transition-state theory on HSE06-D3(BJ)//r2SCAN+rVV10 gives the etch step (*O)2SiF2 + HCl(g) → (*O)SiClF2 + *OH (HCl breaking the Si-O back bond; once the site has reacted with 1 HF) on amorphous SiO<sub>2</sub> with a surface concentration of 1.4 free –OH sites/nm² (Si center, neighbors before reaction F (1.58 Å), F (1.58 Å), O (1.59 Å) and O (1.60 Å), scission of the 1.60 Å bond, 1.45 nm² cell) (remark: r2SCAN+rVV10 missed its lab check on barriers; one patch of a glass that a learned potential made; one site of one small amorphous model; the surface is metastable, as it has a lower form) a log base 10 of the number of barrier crossings per second per open site from the gas at 25 °C and 1 Torr of -12.4, a log base 10 of the number of barrier crossings per second per open site from the gas at 250 °C and 1 Torr of -6.1, a log base 10 of the number of barrier crossings per second per open site from the gas at 600 °C and 1 Torr of -2.7, a log10(k/s⁻¹) for barrier crossing from the adsorbed state at 25 °C of -8.3, a log10(k/s⁻¹) for barrier crossing from the adsorbed state at 250 °C of 0.1 and a log10(k/s⁻¹) for barrier crossing from the adsorbed state at 600 °C of 4.6.

HSE06 on r2SCAN geometries predicts that an ordered alloy formed by replacing 1 out of every 8 Si atoms with Ge in Si (Fd-3m, #227) (cell formula Si<sub>7</sub>Ge, SG P-43m, charge 0, tensile axis [111], other σ<sub>ij</sub> = 0) (remark: not checked against measurements; a rough estimate, from a coarse k-mesh; earlier instabilities weren't tested) has an ideal tensile strength estimated at the r2SCAN peak strain of 21.6 GPa.